Task: estimate the HISS result for a Si dangling bond (backed by two O and one Si) with Al in place of the Si near the interface of SiO2 on Si(110) (1.4 Å into the amorphous SiO2 from interface 1) (remark: one site in one model; a hybrid's energy for a metal is a doubtful reference; not checked against measurements).
Answer: passivation reaction energy (negative if exothermic) exchanging atoms with fcc Al and Si (Fermi level at mid-gap of Si) -1.54 eV